- Ta2NiAl3 (P63/mmc), (10-10) surface, 8.8 Å film: LDA E_vac − E_F 4.07 eV
- Pd6Ca2Si(0001) (R-3m), film 5.0 angstroms in thickness: HSE06 E_vac − E_F 4.33 eV
- Cu4AgCo(110) (P4mm), film 7.3 angstroms in thickness: HISS E_vac − E_F 4.16 eV
- ScO(11-20) (R-3m), film 9.8 angstroms in thickness: PBEsol E_vac − E_F 2.73 eV
- Fe10Si, (100)-cut slab, ~10 Å thick: PBEsol E_vac − E_F 4.13 eV
- half-Heusler PtYbSb(110), film 9.2 angstroms in thickness: SOGGA E_vac − E_F 3.59 eV
- NbYSi(100) (I4/mmm), film 3.9 angstroms in thickness: HSE06 E_vac − E_F 3.28 eV
- ZnCuIrSr(11-20) (R3m), film 6.4 angstroms in thickness: mBEEF E_vac − E_F 3.62 eV
- SrPt2ZnGe, (100) film, about 9 Å thick (on the ordered crystal's own axes): WC E_vac − E_F 3.82 eV
- Al2NiSc, (001)-cut slab, t ≈ 13 Å, outermost Al atoms replaced with Zn: HSE06 E_vac − E_F 4.06 eV
- BiBa2(100) (I4/mmm), film 7.8 angstroms in thickness: WC E_vac − E_F 1.35 eV
- CrMoW(100) (P4/nmm), film 4.6 angstroms in thickness: LDA E_vac − E_F 4.33 eV
- NiZrSi(100) (I4/mmm), film 11.1 angstroms in thickness: BEEF-vdW E_vac − E_F 4.15 eV
- CoFe3Mn(110) (Imm2), film 6.0 angstroms in thickness: PBEsol (remark: doubtful) E_vac − E_F 5.19 eV
- In2Cu3(0001) (P-3m1), film 21.5 angstroms in thickness: r²SCAN E_vac − E_F 4.06 eV
- Ag2Pd6Pt(100) (C2/m), film 4.1 angstroms in thickness: PBEsol E_vac − E_F 4.76 eV
- CuP4 (P21/c), (010) surface, 7.3 Å film: v2-sregTM E_vac − E_F 5.15 eV
- Rh2Sb (Pnma), (100) surface, 11.4 Å film: rev-vdW-DF2 E_vac − E_F 4.27 eV
- Ti4BiN2S (P-6m2), (11-20) surface, 8.0 Å film: HSE06 E_vac − E_F 3.80 eV
- Sc2Y3(11-20) (R-3m), film 5.1 angstroms in thickness: r2SCAN+SOC E_vac − E_F 3.06 eV
- YB2C(010) (Pbam), film 13.6 angstroms in thickness: MS-PBEl E_vac − E_F 3.02 eV
- Co2CaSiP(100) (I4mm), film 5.7 angstroms in thickness: PBEsol E_vac − E_F 3.95 eV
- AuYSi(11-20) (P63mc), film 6.4 angstroms in thickness: HISS+SOC E_vac − E_F 4.33 eV
- Zn5PdPt4(110) (P4/mmm), film 8.0 angstroms in thickness: r²SCAN E_vac − E_F 4.64 eV